First-principles data

* low-density a-SiO2 with one extra Zn atom, defect charge +1, E_F at mid-gap, mean over cells (lowest-energy site in each): r²SCAN+rVV10 on r²SCAN geometries (remark: not checked against measurements; the glass is a bond-switching model) dissolution energy relative to bulk Zn 2.22 eV, formation energy with μ_Zn set to the energy of an isolated Zn atom 0.54 eV
* Ni3Al [Pm-3m, No. 221], V_Ni–B complex, B next to 5 Ni, including the vacancy's formation, B taken from α-rhombohedral B, removed Ni referred to the pure element: PBEsol on rescaled r²SCAN geometries (remark: not checked against measurements; run without spin, though r2SCAN would give the crystal moments) solution energy without ZPE correction 0.35 eV
* MoN [Pnma, No. 62], Ru_Mo defect, Δμ_i ≤ 0 and vacancy E_f ≥ 0 as the only bounds on the rich limits, no limits from other compounds: r²SCAN (remark: not checked against measurements; the perfect host can distort, which makes this less sure) defect formation energy of dissolved Ru, Mo-rich chemical potentials, bulk Ru reference 1.82 eV, defect formation energy of dissolved Ru, N-rich chemical potentials, bulk Ru reference 0.80 eV
* standard-density a-SiO2 network prepared by the bond-switch technique, one Ne atom, lowest-energy interstitial site of one cell, centre 3.09 Å from the nearest pristine host atom, shortest contact with the host Ne···O 3.09 Å: r²SCAN+rVV10 (remark: not checked against measurements; the glass is a bond-switching model) incorporation energy relative to the isolated gas species (negative if bound) -0.15 eV, solution-energy zero-point correction ΔE_ZPE 0.01 eV
* amorphous silicon oxycarbide with 9% C and no H (modelled as Si42C10O64), one HF molecule, at one cell's lowest site, centred 2.59 Å from the nearest atom of the undisturbed glass, closest contact H to O 1.68 Å: PBE0-D3(BJ) on r²SCAN+rVV10 geometries (remark: not checked against measurements; the glass is a bond-switching model; for the intact gas, which may also react with the glass) incorporation energy relative to the isolated gas species (negative if bound) -0.46 eV
* an extra Ba atom in hydrogenated amorphous silicon carbonitride (SiCN:H) with 39% H, charge 0, mean over cells' lowest sites: HSE06 on r²SCAN geometries (remark: not checked against measurements; the glass is a bond-switching model) formation energy with μ_Ba set to the energy of an isolated Ba atom -2.62 eV
* TiAlN2 [I41/amd, No. 141], Ru_N defect, chemically ordered alloy: PBEsol on r²SCAN geometries (remark: not checked against measurements) Ru impurity formation energy, referenced to bulk Ru and N2 9.13 eV
* organosilicate glass (SiCOH) with two methyl groups to three Si (modelled as Si27C18O45H54), one H2O molecule, at one cell's lowest site, centred 1.96 Å from the nearest atom of the undisturbed glass, closest contact H to O 2.15 Å: PBE0-D3(BJ) on r²SCAN+rVV10 geometries (remark: not checked against measurements; the glass is a bond-switching model) incorporation energy relative to the isolated gas species (negative if bound) -0.43 eV
* NiSi [Pnma, No. 62], Li_Ni defect: PBEsol on r²SCAN geometries (remark: not checked against measurements) dissolution energy of Li with elemental bulk Li and Ni as reference states 1.76 eV
* TaN [P-6m2], B trapped at a vacancy of Ta, B next to 2 N, including the vacancy's formation, B taken from B2H6 with release of H2, removed Ta referred to the pure element: PBEsol on rescaled r²SCAN geometries (remark: not checked against measurements) solution energy without ZPE correction 5.11 eV, heat of solution with the ZPE correction calculated in r2SCAN 4.80 eV
* Mo2N [I41/amd, No. 141], W_Mo defect: r²SCAN (remark: not checked against measurements; the host's order may not be its lowest; the perfect host can distort, which makes this less sure; may not be converged with the cell's size) dissolution energy of W with elemental bulk W and Mo as reference states -0.14 eV
* Al3O3N glass, one He atom, lowest-energy interstitial site of one cell, centre 2.26 Å from the nearest pristine host atom, shortest contact with the host He···O 2.35 Å: r²SCAN+rVV10 (remark: not checked against measurements; a learned potential made the glass) incorporation energy relative to the isolated gas species (negative if bound) 0.33 eV, solution-energy zero-point correction ΔE_ZPE 0.06 eV
* BPSG dielectric containing three boron and two phosphorus atoms per 14 silicon atoms (represented by Si28B6P4O75), one HF molecule, lowest-energy interstitial site of one cell, centre 2.08 Å from the nearest pristine host atom, shortest contact with the host H···O 1.31 Å: PBE0-D3(BJ) on r²SCAN+rVV10 geometries (remark: not checked against measurements; the glass is a bond-switching model; for the intact gas, which may also react with the glass) incorporation energy relative to the isolated gas species (negative if bound) -0.60 eV
* amorphous Nb2O5, one He atom, at one cell's lowest site, centred 2.95 Å from the nearest atom of the undisturbed glass, closest contact He to O 2.95 Å: r²SCAN on r²SCAN+rVV10 geometries (remark: not checked against measurements; a learned potential made the glass) incorporation energy relative to the isolated gas species (negative if bound) 0.00 eV
* ZrO2 glass, one N2 molecule, lowest-energy interstitial site of one cell, centre 2.01 Å from the nearest pristine host atom, shortest contact with the host N···Zr 2.41 Å: PBE0-D3(BJ) on r²SCAN+rVV10 geometries (remark: not checked against measurements; a learned potential made the glass; for the intact gas, which may also react with the glass) incorporation energy relative to the isolated gas species (negative if bound) 0.96 eV
* WSi2 [I4/mmm, No. 139], Cu_W defect: PBEsol on r²SCAN geometries (remark: not checked against measurements; may not be converged with the cell's size) dissolution energy of Cu with elemental bulk Cu and W as reference states 2.88 eV
* NiAl [Pm-3m, No. 221], V_Ni–O complex, O coordinated by 4 Al and 1 Ni, vacancy formation energy included, O referenced to O2 gas and removed Ni to elemental Ni: r²SCAN (remark: not checked against measurements) solution energy without ZPE correction -0.96 eV, E_sol (with ZPE) -0.94 eV
* interstitial La in a-SiCN:H with 39 at.% H, defect charge +2, E_F at mid-gap, mean over cells (lowest-energy site in each): r²SCAN (remark: not checked against measurements; the glass is a bond-switching model; the glass settled further in some cells) dissolution energy relative to bulk La 1.20 eV, formation energy with μ_La set to the energy of an isolated La atom -2.73 eV
* interstitial Pb in amorphous InGaZnO4, defect charge +2, E_F at mid-gap, mean over cells (lowest-energy site in each): PBEsol on r²SCAN geometries (remark: not checked against measurements; a learned potential made the glass) dissolution energy relative to bulk Pb -2.13 eV, formation energy with μ_Pb set to the energy of an isolated Pb atom -5.48 eV
* TiSi2 [Fddd, No. 70], V_Ti–P complex, P surrounded by 7 Si and 4 Ti, one Si transferred from the Si to the Ti sublattice, including the cost of creating the vacancy, P from PH3 decomposition with H2 evolution, removed Ti relative to the pure element: PBEsol on rescaled r²SCAN geometries (remark: not checked against measurements) solution energy without ZPE correction 3.74 eV, heat of solution with the ZPE correction calculated in r2SCAN 3.55 eV
* phosphosilicate glass with one P to eight Si (modelled as Si32P4O74), one H2 molecule, at one cell's lowest site, centred 3.06 Å from the nearest atom of the undisturbed glass, closest contact H to O 2.70 Å: r²SCAN+rVV10 (remark: not checked against measurements; the glass is a bond-switching model) incorporation energy relative to the isolated gas species (negative if bound) -0.13 eV, solution-energy zero-point correction ΔE_ZPE 0.06 eV
* TiN [Fm-3m, No. 225], V_Ti–I complex, I with 6 N and 4 Ti neighbors, incl. vacancy formation, μ_I from HI with H2 released, μ_Ti from pure Ti: r²SCAN (remark: not checked against measurements) solution energy without ZPE correction 13.33 eV, E_sol (with ZPE) 13.36 eV
* isolated Ga atom dissolved in borosilicate glass (B/Si = 4/15), charge state 0, ground-state site in each structural model, averaged over models: r²SCAN+rVV10 on r²SCAN geometries (remark: not checked against measurements; the glass is a bond-switching model) dissolution energy relative to bulk Ga 2.35 eV, formation energy with μ_Ga set to the energy of an isolated Ga atom -0.68 eV
* organosilicate glass (SiCOH) with one methyl group to three Si (modelled as Si30C10O55H30), one NO molecule, at one cell's lowest site, centred 2.82 Å from the nearest atom of the undisturbed glass, closest contact O to H 2.70 Å: rev-vdW-DF2 on r²SCAN+rVV10 geometries (remark: not checked against measurements; the glass is a bond-switching model; the search can miss sites where the gas takes an electron or reacts) incorporation energy relative to the isolated gas species (negative if bound) -0.27 eV
* interstitial Co in amorphous Si3N4, defect charge +3, E_F at mid-gap, mean over cells (lowest-energy site in each): HSE06 on r²SCAN geometries (remark: not checked against measurements; a learned potential made the glass; charge or spin leaves the guest in some cells; the guest binds to a flaw of the glass in some cells; an electronic state is unsure) formation energy with μ_Co set to the energy of an isolated Co atom 0.53 eV
* Al3Sc [Pm-3m], Mo on Sc's site: optB86b-vdW on r²SCAN geometries (remark: not checked against measurements) dissolution energy of Mo with elemental bulk Mo and Sc as reference states 1.75 eV
* an extra K atom in amorphous sp²-bonded BN, charge +1, Fermi level at mid-gap, mean over cells' lowest sites: DD-PBE0 on r²SCAN geometries (remark: not checked against measurements; the glass is a bond-switching model; the guest binds to a flaw of the glass in some cells; the glass settled further in some cells) formation energy with μ_K set to the energy of an isolated K atom -2.85 eV
* amorphous SiOCN with 11% H (modelled as Si40O40N18C10H14), one Kr atom, at one cell's lowest site, centred 2.85 Å from the nearest atom of the undisturbed glass, closest contact Kr to H 2.85 Å: rev-vdW-DF2 on r²SCAN+rVV10 geometries (remark: not checked against measurements; the glass is a bond-switching model) incorporation energy relative to the isolated gas species (negative if bound) -0.24 eV
* MoSi2 [I4/mmm, No. 139], Ta_Si defect, Δμ_i ≤ 0 and vacancy E_f ≥ 0 as the only bounds on the rich limits, no limits from other compounds: optB86b-vdW on r²SCAN geometries (remark: not checked against measurements; may not be converged with the cell's size) defect formation energy of dissolved Ta, Mo-rich chemical potentials, bulk Ta reference 1.55 eV, defect formation energy of dissolved Ta, Si-rich chemical potentials, bulk Ta reference 2.24 eV
* HfN [Fm-3m, No. 225], Zn_N defect, Δμ_i ≤ 0 and vacancy E_f ≥ 0 as the only bounds on the rich limits, no limits from other compounds: optB86b-vdW on r²SCAN geometries (remark: not checked against measurements) defect formation energy of dissolved Zn, Hf-rich chemical potentials, bulk Zn reference 3.44 eV, defect formation energy of dissolved Zn, N-rich chemical potentials, bulk Zn reference 5.10 eV
* Si46N32C26H28 model of a-SiCN:H at 21 at% H, one HF molecule, lowest-energy interstitial site of one cell, centre 2.47 Å from the nearest pristine host atom, shortest contact with the host H···N 1.53 Å: r²SCAN on r²SCAN+rVV10 geometries (remark: not checked against measurements; the glass is a bond-switching model; for the intact gas, which may also react with the glass) incorporation energy relative to the isolated gas species (negative if bound) -0.46 eV
* TiB2 [P6/mmm, No. 191], Ru_i defect: PBEsol on r²SCAN geometries (remark: not checked against measurements; may not be converged with the cell's size) dissolution energy of Ru, referenced to bulk Ru 10.91 eV